Calculated properties

1. Co3Fe (Pm-3m): PET-OMat-S (machine-learned potential) lowest optical phonon frequency at Γ (imaginary shown as negative) 189.4 cm⁻¹
2. Ru3NiGeSi3 (Pm): PET-OMat-S (machine-learned potential) lowest optical phonon frequency at Γ (imaginary shown as negative) 117.0 cm⁻¹
3. LiHgB2C2 (P-3m1): MACE-MPA-0 (machine-learned potential) (remark: doubtful: it relaxed to a cell whose proportions differ from the given one's by over 8%) lowest optical phonon frequency at Γ (imaginary shown as negative) -53.30 cm⁻¹
4. CSiO4 (F-43m): SevenNet-0 (machine-learned potential) lowest optical phonon frequency at Γ (imaginary shown as negative) -184.8 cm⁻¹
5. PaOBr3 (C2/m), +1.2% shear strain between [100] and [010]: r²SCAN+D3(BJ) lowest optical phonon frequency at Γ (imaginary shown as negative) 24.98 cm⁻¹
6. Cd2ZnS3 (P3m1): Stillinger-Weber (force field) lowest optical phonon frequency at Γ (imaginary shown as negative) 78.61 cm⁻¹
7. Lu2RuFeSi2 (P-4m2): PET-OMat-S (machine-learned potential) lowest optical phonon frequency at Γ (imaginary shown as negative) 89.55 cm⁻¹
8. AlCu (P-6m2): EAM (force field) lowest optical phonon frequency at Γ (imaginary shown as negative) 158.6 cm⁻¹
9. PtIn2 (Fm-3m), +1% biaxial strain in the (001) plane: r2SCAN meta-GGA lowest optical phonon frequency at Γ (imaginary shown as negative) 131.1 cm⁻¹
10. TaNb2HfC3 (R3m): MACE-MPA-0 (machine-learned potential) lowest optical phonon frequency at Γ (imaginary shown as negative) 71.83 cm⁻¹
11. In2PAs (P-4m2): DFT (PBE) lowest optical phonon frequency at Γ (imaginary shown as negative) 57.60 cm⁻¹
12. wurtzite MgO: DFT (PBEsol) lowest optical phonon frequency at Γ (imaginary shown as negative) 192.1 cm⁻¹
13. HfZrN2 (P4/mmm), at 6 GPa: DFT (PBE) lowest optical phonon frequency at Γ (imaginary shown as negative) 179.5 cm⁻¹
14. SrRuS3 (Pm-3m): SevenNet-l3i5 (machine-learned potential) lowest optical phonon frequency at Γ (imaginary shown as negative) -191.1 cm⁻¹
15. SrAu2 (P6/mmm), -0.5% biaxial strain in the (0001) plane: r2SCAN meta-GGA lowest optical phonon frequency at Γ (imaginary shown as negative) 48.28 cm⁻¹
16. InS (P6_3/mmc), on the lattice of InSe: PBE+D3(BJ) lowest optical phonon frequency at Γ (imaginary shown as negative) 13.82 cm⁻¹
17. Sb2TaNbS8, free-standing 2D crystal: DFT (PBE) lowest optical phonon frequency at Γ (imaginary shown as negative) -41.03 cm⁻¹
18. HgZn2PBi (P4mm): DFT-LDA lowest optical phonon frequency at Γ (imaginary shown as negative) 13.37 cm⁻¹
19. Sc3GaAlN5 (R3m): DFT (PBE) lowest optical phonon frequency at Γ (imaginary shown as negative) 98.18 cm⁻¹, mean electronic dielectric constant ε_∞ 8.991, polarization-averaged long-wavelength refractive index 2.998
20. InGaAs2 (P3m1), -0.5% biaxial strain in the (0001) plane: DFT (PBE) lowest optical phonon frequency at Γ (imaginary shown as negative) 45.14 cm⁻¹
21. ScGaAl2N4 (P3m1): PET-OMat-S (machine-learned potential) lowest optical phonon frequency at Γ (imaginary shown as negative) 106.6 cm⁻¹
22. Sr3PCl3 (Pm-3m): PET-OMat-S (machine-learned potential) lowest optical phonon frequency at Γ (imaginary shown as negative) 60.61 cm⁻¹
23. tetragonal SrC2: DFT (PBE) lowest optical phonon frequency at Γ (imaginary shown as negative) 180.6 cm⁻¹
24. NiAs-type MoN (P63/mmc), at 10 GPa: PET-OMat-S (machine-learned potential) lowest optical phonon frequency at Γ (imaginary shown as negative) 164.9 cm⁻¹
25. Bi2SeTe2, free-standing 2D crystal: PET-OMat-S (machine-learned potential) lowest optical phonon frequency at Γ (imaginary shown as negative) 34.35 cm⁻¹
26. HfZr3O8 (I-42m), at 12 GPa: r2SCAN meta-GGA lowest optical phonon frequency at Γ (imaginary shown as negative) 117.3 cm⁻¹
27. In3PAs2 (P6_3mc): GFN1-xTB (tight binding) lowest optical phonon frequency at Γ (imaginary shown as negative) 18.49 cm⁻¹
28. FeSi-type OsSi (P2_13): DFT (PBE) lowest optical phonon frequency at Γ (imaginary shown as negative) 122.3 cm⁻¹
29. GaAlO3 (R3c): revPBE+D3 lowest optical phonon frequency at Γ (imaginary shown as negative) 183.5 cm⁻¹
30. Ga2Al3P2As3 (R3m): MACE-MPA-0+D3(BJ) (machine-learned potential) lowest optical phonon frequency at Γ (imaginary shown as negative) 50.59 cm⁻¹
31. LaCoO2Se (Pmm2): CHGNet 0.3.0 (machine-learned potential) (remark: doubtful: it relaxed to a cell whose proportions differ from the given one's by over 8%) lowest optical phonon frequency at Γ (imaginary shown as negative) 44.37 cm⁻¹
32. TiGaAl (I4_1md): PET-OMAD-S (machine-learned potential) lowest optical phonon frequency at Γ (imaginary shown as negative) 92.13 cm⁻¹